* clean Mo(110) surface after addition of 21.5 H/nm², recoil ejection of Mo from the surface, out-of-plane outward kick to Mo, recoil energy 10.13 eV, surface bonds 10 Mo-Mo and 4 Mo-H, 1.17 Å below the highest atom, 0.84 nm² cell, T 0 K, one MD run: r²SCAN molecular dynamics spin moment inside the atomic spheres of the molybdenum at 13.22 fs 0.00 μB, spin moment inside the atomic spheres of the molybdenum at 23.97 fs 2.11 μB, spin moment inside the atomic spheres of the molybdenum at 37.17 fs 2.97 μB, spin moment inside the atomic spheres of the molybdenum at 52.57 fs 3.34 μB, spin moment inside the atomic spheres of the molybdenum at 67.97 fs 3.28 μB, spin moment inside the atomic spheres of the molybdenum at 85.57 fs 3.67 μB